formula & symmetry & system & functional & substitution energy E_sub [eV] \\
\hline
Lu2Si2O7 & C2/m, No. 12 & substitutional Ba on the Lu site (BaLu), 1 of 6 replaced & DFT-PBEsol & 4.3 \\